Computed values

* CrAl3 [I4/mmm], +2% uniaxial strain along [001]: r²SCAN (remark: not the ground state; doubtful) V/N 15 Å^3/atom
* rhombohedral TiRhCoPb [R3m], with the lattice vectors of TiRhCoSn: GGA-PBEsol largest atomic spin magnetic moment 1.137 Bohr magnetons
* cubic TiMo$_{3}$ [Fm$\bar{3}$m]: HSE calculated energy gap 0.0 eV
* orthorhombic TaMoRh$_{8}$ [Cmmm], (001)-plane biaxial strain: -1%: PET-OMat-S (machine-learned potential) energy relative to the unstrained structure 3.069 meV per atom, mean in-plane normal stress in the tension-positive convention -3.425 GPa